Calculated properties

Sr8In2Ga in C2/m by r2SCAN -> ΔHf -0.34 eV/atom
Cs2KAgF6 in Fm-3m by r2SCAN -> Néel point 6.7 K, magnetic transition temperature (MFA) 9.0 K, θCW -11 K, magnon band width 2.5 meV